DFT results

Y3Sc3RhPb2 (P-62m) / LDA (remark: doubtful: the average over energy may be far from the value at the Fermi level itself, and can even change the other way) / density of states within about 0.4 eV of the Fermi level: 1.183 states/eV per atom
Sc2SbBi (P63/mmc), point defect P_Sb, 12.5% P / r2SCAN / density of states within about 0.4 eV of the Fermi level: 0.226 states/eV per atom
ZrIn2Al (I4/mmm), neutral Zr-on-In antisite, 36-atom cell / HSE03 / density of states within about 0.4 eV of the Fermi level: 0.330 states/eV per atom
Y5Sb3 (P63/mcm), point defect Pb_Sb, 1 in 12 / PBEsol / density of states within about 0.4 eV of the Fermi level: 0.780 states/eV per atom
Hf2Mo3Si (P63/mmc), neutral point defect Si_Hf, 36-atom cell / HISS / density of states within about 0.4 eV of the Fermi level: 0.499 states/eV per atom
Co2AlSi2 (P-3m1), point defect Ga_Co, 1 in 12 / HSEsol / density of states within about 0.4 eV of the Fermi level: 0.146 states/eV per atom
HfNbTi3C5 (R3m), neutral point defect H_i, 40-atom cell / r2SCAN+rVV10 / density of states within about 0.4 eV of the Fermi level: 0.215 states/eV per atom
SrCuPtGe2 (I-4m2), point defect Si_Ge, 1 in 10 / BEEF-vdW / density of states within about 0.4 eV of the Fermi level: 0.468 states/eV per atom
L10 CoPt (P4/mmm), point defect Au_Co, 1 in 16 / r2SCAN (remark: doubtful: the cells may be in different spin or electronic states, so their differences needn't come from the stated change) / density of states within about 0.4 eV of the Fermi level: 0.731 states/eV per atom / spin polarisation near the Fermi level: -58.22 %
WHg2TlF6 (Immm), point defect S_F (site 1 of 2), 1 in 18 / PBEsol / density of states within about 0.4 eV of the Fermi level: 0.765 states/eV per atom
ZrV4W (F-43m), neutral point defect Vac_V, 24-atom cell / HSE06 / density of states within about 0.4 eV of the Fermi level: 0.701 states/eV per atom
MoReS2Te2 (P3m1), Nb substituting for Re (site 1 of 2), 1 in 6 / r2SCAN+D3(BJ) / density of states within about 0.4 eV of the Fermi level: 0.383 states/eV per atom
Zn3In2Ge3N8 (Cmm2), point defect C_N (next to 1 In and 3 Zn), 1 in 16 / HSE06 / density of states within about 0.4 eV of the Fermi level: 0.071 states/eV per atom
Ca3Al4Sn2 (P31m), point defect Mg_Sn, 1 in 6 / PBEsol / density of states within about 0.4 eV of the Fermi level: 0.390 states/eV per atom
Ba2Ir3O9 (I23), point defect B_O (site 2 of 2), 1 in 18 / mBEEF / density of states within about 0.4 eV of the Fermi level: 0.523 states/eV per atom
Ta3NiS6 (P6322) / v2-sregTM / density of states within about 0.4 eV of the Fermi level: 0.400 states/eV per atom / spin polarisation near the Fermi level: 4.92 % / largest spin moment on one atom: 1.054 μB